{"compound": "α-quartz SiO2", "space_group": "P3221", "system": "vanadium (V, which isn't a vacancy) on Si's site, charge -1, spin 1, about C2 symmetry, nucleus: O with 2 Si at 1.61 to 1.63 Å, 4.04 Å from the atom with the most spin, mean of 2 alike", "method": "HSE06", "oxygen-17 hyperfine interaction tensor eigenvalue closest to zero [MHz]": -0.15, "¹⁷O principal hyperfine coupling constant (middle by magnitude) [MHz]": -0.17, "¹⁷O HFC principal value Aii (greatest in magnitude) [MHz]": -0.79, "core-polarization contribution to the ¹⁷O isotropic hyperfine coupling constant [MHz]": 0.04}
{"compound": "monoclinic hafnium oxide", "system": "complex formed by O-site F and O-site C, charge +2, spin 1/2, on the O site with 3 Hf at a mean 2.08 Å and the O site with 3 Hf at a mean 2.08 Å, about C1 symmetry, nucleus: O with 1 C at 1.45 Å and 3 Hf at 2.20 to 2.21 Å, 1.45 Å from the atom with the most spin", "method": "HSE06", "oxygen-17 hyperfine interaction tensor eigenvalue closest to zero [MHz]": -0.13, "¹⁷O principal hyperfine coupling constant (middle by magnitude) [MHz]": 1.79, "¹⁷O HFC principal value Aii (greatest in magnitude) [MHz]": -36.3, "core-polarization contribution to the ¹⁷O isotropic hyperfine coupling constant [MHz]": 8.85}